Ni<sub>12</sub>ScB<sub>6</sub> (R-3m) was studied in r²SCAN, where its resistivity–mean free path product along the worst axis equals 15.1 ×10⁻¹⁶ Ω m².